Simulation summary

Fr2PI5 (I4mm) by PBE0 => mean atomic volume 51.0 Å3/atom
Sc2TiZn (P4/mmm) by DFT (PBEsol) => mean atomic volume 18.9 Å3/atom